{"formula": "cubic Cu", "sg": "Fm-3m", "case": "pair of substitutional silicon (replacing copper) and interstitial boron atoms, pair at 1.97 Å in a cell of 108 lattice sites, no bridging host atoms, 5 Cu in the first shell of B", "xc": "r²SCAN", "shortest B-Cu distance [Å]": 1.97}